Calculated properties

In_i in amorphous Si₂N₂O (mean of per-cell minimum-energy sites) was studied in DD-PBE0 on r2SCAN geometries (remark: not checked against measurements; a learned potential made the glass; the guest binds to a flaw of the glass in some cells), where its transition level above valence band (+3/+2) equals 0.91 eV and its transition level above valence band (+2/+1) equals 1.17 eV.
Within HSE06, interstitial N in wurtzite ZnO in P63mc (net spin 0 μB at charge +3 and 1 μB at charge +2) (remark: the same atoms are lower as another defect; one charge is never the lowest (negative U)) is found to have a transition level above valence band (+3/+2) of 0.71 eV and a transition level below conduction band (+3/+2) of 1.83 eV.
Within dielectric-dependent range-separated hybrid r2SCAN, Pb-for-In substitution in a freestanding monolayer of InSe (remark: such values missed their lab check) is found to have a transition level above valence band (+1/0) of 1.68 eV, a transition level below conduction band (+1/0) of 1.50 eV, a transition level relative to the vacuum level (+1/0) of -5.27 eV, a transition level above valence band (0/-1) of 2.27 eV, a transition level below conduction band (0/-1) of 0.91 eV and a transition level relative to the vacuum level (0/-1) of -4.68 eV.
Within r2SCAN+rVV10, ruthenium atom replacing hafnium in a free-standing 1T-HfS₂ monolayer (remark: the carrier is lower when delocalised; an unsure charge correction; such values missed their lab check) is found to have a transition level above valence band (+2/+1) of -1.09 eV, a transition level below conduction band (+2/+1) of 2.71 eV and a transition level relative to the vacuum level (+2/+1) of -7.79 eV.
ruthenium atom replacing platinum in a free-standing 1T-PtSe₂ monolayer was studied in r2SCAN+rVV10 (remark: such values missed their lab check), where its transition level above valence band (-1/-2) equals 2.07 eV, its transition level below conduction band (-1/-2) equals -0.49 eV and its transition level relative to the vacuum level (-1/-2) equals -3.88 eV.
The point defect Znᵢ in bixbyite In₂O₃ in Ia3̄ was studied in r2SCAN with HSE06 band edges + a hydrogenic model with r2SCAN's band mass (remark: a lower state may be missing; the host's gap may be too narrow), where its transition level above valence band (+2/+1) equals 2.50 eV, its transition level below conduction band (+2/+1) equals 0.10 eV, its transition level above valence band (+1/0) equals 2.58 eV and its transition level below conduction band (+1/0) equals 0.03 eV.
Within r2SCAN, Pd on Ga's site in wurtzite GaN in P63mc (in its lowest form at each charge) (remark: not checked against measurements) is found to have a transition level above valence band (0/-1) of 1.71 eV, a pressure coefficient of the transition level's height above the valence band (0/-1) of 6 meV/GPa and a pressure coefficient of the transition level's depth below the conduction band (0/-1) of 29 meV/GPa.
Within DD-r2SCAN, the point defect Nᵢ in InGaZnO₄ in P2/m (ordered cation arrangement, net magnetization 2 μB (q = +1), 1 μB (q = 0), local-minimum rather than ground-state structure for q = +1) (remark: one charge is never the lowest (negative U)) is found to have a transition level above valence band (+1/0) of 2.44 eV and a transition level below conduction band (+1/0) of 1.64 eV.